Task: estimate the r2SCAN+rVV10 result for a Pt3Ge (101) (I4/mcm)/BaSb2O6 (11-20) (P-31m) stack.
Answer: shortest interfacial contact distance 1.81 angstrom and potential step due to the interface dipole -0.133 eV

Q: What does r2SCAN+rVV10 give for a Mo3Si (100) (Pm-3n)/CaO (100) (Fm-3m) stack?
A: The shortest interfacial contact distance is 2.06 angstrom and the potential step due to the interface dipole is 2.39 eV.

Task: estimate the r2SCAN+rVV10 result for an In (101) (I4/mmm)/RbO (011) (Immm) stack.
Answer: shortest interfacial contact distance 3.74 angstrom and potential step due to the interface dipole 2.20 eV

Task: estimate the r2SCAN+rVV10 result for a BaNb7O9 (001) (P4/mmm)/NaBr (100) (Fm-3m) stack.
Answer: shortest interfacial contact distance 2.74 angstrom and potential step due to the interface dipole -0.877 eV

Q: What does r2SCAN+rVV10 give for a C (110) (Fd-3m)/ScAlN2 (110) (Pmc21) [wurtzite (10-10)] stack, lattice match 2?
A: The shortest interfacial contact distance is 1.38 angstrom.

Task: estimate the r2SCAN+rVV10 result for a C (0001) (P63/mmc)/PbF4 (001) (I4/mmm) stack.
Answer: shortest interfacial contact distance 2.79 angstrom and potential step due to the interface dipole -4.12 eV

Task: estimate the r2SCAN+rVV10 result for an Os (10-10) (P63/mmc)/SiC (110) (F-43m) stack.
Answer: shortest interfacial contact distance 2.02 angstrom and potential step due to the interface dipole -0.0505 eV

Task: estimate the r2SCAN+rVV10 result for a TiSi (210) (Pnma)/BeSiN2 (010) (Pna21) stack.
Answer: shortest interfacial contact distance 2.02 angstrom and potential step due to the interface dipole -0.0834 eV

Task: estimate the r2SCAN+rVV10 result for a MoP (10-11) (P-6m2)/BN (0001) (P63/mmc) stack.
Answer: shortest interfacial contact distance 2.61 angstrom and potential step due to the interface dipole 0.696 eV

Task: estimate the r2SCAN+rVV10 result for an IrO2 (100) (P42/mnm)/La2O3 (110) (Ia-3) stack.
Answer: shortest interfacial contact distance 1.91 angstrom and potential step due to the interface dipole 3.39 eV

Q: What does r2SCAN+rVV10 give for a ZnTe (110) (F-43m)/Cu2O (110) (Pn-3m) stack?
A: The shortest interfacial contact distance is 1.99 angstrom.

Task: estimate the r2SCAN+rVV10 result for an AuSn (10-11) (P63/mmc)/CdTe (100) (F-43m) stack.
Answer: shortest interfacial contact distance 2.74 angstrom and potential step due to the interface dipole 0.186 eV

Q: What does r2SCAN+rVV10 give for a Pt (100) (Fm-3m)/LiF (100) (Fm-3m) stack?
A: The shortest interfacial contact distance is 2.78 angstrom and the potential step due to the interface dipole is 1.29 eV.

Q: What does r2SCAN+rVV10 give for a Zr2Si (211) (I4/mcm)/CaO (100) (Fm-3m) stack, lattice match 2?
A: The shortest interfacial contact distance is 2.11 angstrom and the potential step due to the interface dipole is 2.63 eV.

Q: What does r2SCAN+rVV10 give for a WN (0001) (P-6m2)/Si3N4 (0001) (P63/m) stack?
A: The shortest interfacial contact distance is 1.95 angstrom and the potential step due to the interface dipole is 0.506 eV.

Q: What does r2SCAN+rVV10 give for a ZrNi3 (10-10) (P63/mmc)/HfO2 (10-1) (P21/c) stack?
A: The shortest interfacial contact distance is 1.95 angstrom and the potential step due to the interface dipole is 0.467 eV.

Task: estimate the r2SCAN+rVV10 result for an YNi2 (110) (Fd-3m)/BaZrO3 (110) (Pm-3m) stack.
Answer: shortest interfacial contact distance 1.82 angstrom and potential step due to the interface dipole 1.01 eV

Task: estimate the r2SCAN+rVV10 result for a TiAl (101) (P4/mmm)/BAs (111)A (F-43m) stack, lattice match 3.
Answer: shortest interfacial contact distance 2.14 angstrom and potential step due to the interface dipole 0.442 eV

Task: estimate the r2SCAN+rVV10 result for an YSb (100) (Fm-3m)/K3Sb (0001) (P63/mmc) stack.
Answer: shortest interfacial contact distance 3.48 angstrom and potential step due to the interface dipole 1.73 eV

Task: estimate the r2SCAN+rVV10 result for a NaCl (100) (Fm-3m)/LaAlO3 (01-12) (R-3c) stack.
Answer: shortest interfacial contact distance 2.24 angstrom

Task: estimate the r2SCAN+rVV10 result for a NdCd (110) (Pm-3m)/BeTe (110) (F-43m) stack.
Answer: shortest interfacial contact distance 2.89 angstrom and potential step due to the interface dipole -0.619 eV

Q: What does r2SCAN+rVV10 give for a TiO (20-1) (C2/m)/SrS (100) (Fm-3m) stack, lattice match 2?
A: The shortest interfacial contact distance is 2.59 angstrom and the potential step due to the interface dipole is 0.172 eV.

Q: What does r2SCAN+rVV10 give for a V3B4 (001) (Immm)/SrTiO3 (100) (Pm-3m) stack?
A: The shortest interfacial contact distance is 1.87 angstrom and the potential step due to the interface dipole is -0.177 eV.

Q: What does r2SCAN+rVV10 give for a HfSi (110) (Pnma)/AlN (10-10) (P63mc) stack, lattice match 2?
A: The shortest interfacial contact distance is 1.89 angstrom and the potential step due to the interface dipole is -0.127 eV.